First-principles data

reaction Ru(C6H6)(chd)* → Ru(cyclo[CCHCHCHCHCH])(chd)* + H* on Ru(0001) precovered with 7.5 H per nm², 1.59 nm² cell, chd: 1,3-cyclohexadiene by rev-vdW-DF2 (remark: this method missed its lab check on clean surfaces' barriers; any barrier to entering the layer is left out) → TS energy vs. gas-phase reactant -0.78 eV
the reaction AlH3(N(CH3)3)* → AlH2(N(CH3)3)* + H* on Al-terminated θ-CuAl2(001) precovered with 21.9 Cu per nm², 1.46 nm² cell by RPBE//rev-vdW-DF2 (remark: the layer has a lower arrangement that the search missed; the barrier may be far too high, as the path may not begin at the reactant's lowest pose; the surface itself rearranges; counts from the reactant's rearranged layer; the top may be too high, as its layer is in a higher form than the reactant's; the layer is metastable) → TS energy vs. gas-phase reactant -0.46 eV, transition-state destabilization relative to the clean surface, both energies referenced to the gas (positive = less stable) -0.07 eV
surface reaction HCOOH_ads → CHOH_ads + O_ads on Mo(110) with 6.2 × 10¹⁴ cm⁻² of preadsorbed O, 1.12 nm² of surface per periodic cell by RPBE//rev-vdW-DF2 (remark: the barrier may be too high, as the path starts above the reactants' lowest state; any barrier to entering the layer is left out) → TS energy vs. gas-phase reactant 0.17 eV
dissociation step *(CH3)2NNH2 → *N(CH3)2 + *NH2 on N/Rh(111) with 6.0 N atoms per nm² already on the surface, 1.01 nm² of surface per periodic cell by optB88-vdW//rev-vdW-DF2 (remark: the same calculation in rev-vdW-DF2 missed its lab check on clean surfaces' barriers; the layer has a lower arrangement that the search missed; the layer rearranges into a higher form than its reference, and a lower one may exist; any barrier to entering the layer is left out) → TS energy vs. gas-phase reactant -1.10 eV
the reaction AlH3(N(CH3)3)* → AlH3* + N(CH3)3* on Ir(111) precovered with 11.6 Al per nm², 1.03 nm² cell by optB88-vdW//rev-vdW-DF2 (remark: the same calculation in rev-vdW-DF2 missed its lab check on clean surfaces' barriers; the barrier may be too high, as the path starts above the reactants' lowest state; the saddle has no imaginary mode on a rigid slab; the search may have missed a lower arrangement of the layer) → TS energy vs. gas-phase reactant -0.96 eV
the reaction CH3CH2CH3* → CH3CH2CH2* + H* on Si-terminated tetragonal MoSi2(112) by RPBE//rev-vdW-DF2 → TS energy vs. gas-phase reactant 1.78 eV
the reaction AlCl2I* → AlClI* + Cl* on Al/Ni-terminated NiAl(110) by r2SCAN+rVV10//rev-vdW-DF2 (remark: the same calculation in rev-vdW-DF2 missed its lab check) → TS energy vs. gas-phase reactant -1.49 eV
the reaction SiCl3OCH(CH3)2* → CH3CH(CH3)O* + SiCl3* on Si-terminated C49-TiSi2(021) (axes a < c < b) by RPBE//rev-vdW-DF2 (remark: a lower path, on which other bonds change too, may exist) → TS energy vs. gas-phase reactant 2.09 eV